DFT results

1. B11 TiAu, Y incorporated on the Ti sublattice, 1 in 16: MS1 (remark: doubtful: it includes the strain energy of another functional's geometry) energy of substitution 0.82 eV
2. Ga₂Al₄N₅As (Cm): OFR2 density of states N(E) averaged over approximately E_F ± 0.4 eV 0.037 states/eV per atom